Calculated properties

| Crystal | Symmetry | Method | Remark | Highest zone-center phonon [cm⁻¹] |
|---|---|---|---|---|
| VGeP | P4/nmm, no. 129 | PET-MAD-S 1.6 (machine-learned potential) | without LO-TO splitting | 385 |